First-principles data

At the r2SCAN+D3(BJ)-ATM level, a neutral Se vacancy (site 7 of 9) in Hf₃Zr₂SSe₉ in P3m1, trigonal (simulation box of 45 atoms) shows a calculated gap between filled and empty levels of 0.000 eV. According to HSE06+D3(BJ), Bi substituting for Se (site 1 of 4) in TiSn2S2Se4 in Cm (1 in 12) has a calculated gap between filled and empty levels of 0.000 eV. According to DD-RSH-CAM, N substituting for O in RbGdO₂ in R3̄m, rhombohedral (substitution level 1/14) has a calculated gap between filled and empty levels of 3.767 eV, a net spin moment of the cell of 50 μB and a largest spin moment on one atom of 7.000 μB. At the WC level, Ir substituting for Te in α-TeO₂ (25% Ir-doped) shows a calculated gap between filled and empty levels of 0.000 eV.